DFT results

formula & space group & system & functional & result \\
\hline
LiGe$_{3}$SbTe$_{5}$ & R3m, no. 160 & temperature: 600, doping: 19 & r²SCAN & complexity factor at 600 K under 10¹⁹ cm⁻³ electron doping 0.9; peak σS² along the most favorable axis relative to σS² along the least favorable axis at equal n-type doping (600 K) 2.9; Fermi surface complexity factor at a hole concentration of 10¹⁹ cm⁻³ and 600 K 2.5; best-to-worst-axis S²σ ratio at 600 K, at the hole concentration that maximizes the best-axis S²σ 1.8; two-signed S(600 K) 0.0 μV/K \\
K$_{2}$Ni$_{3}$Se$_{4}$ & Fddd, no. 70 & temperature: 600, doping: 19 & r²SCAN & complexity factor at 600 K under 10¹⁹ cm⁻³ electron doping 2.8; peak σS² along the most favorable axis relative to σS² along the least favorable axis at equal n-type doping (600 K) 1.8; Fermi surface complexity factor at a hole concentration of 10¹⁹ cm⁻³ and 600 K 1.8; best-to-worst-axis S²σ ratio at 600 K, at the hole concentration that maximizes the best-axis S²σ 176.9 \\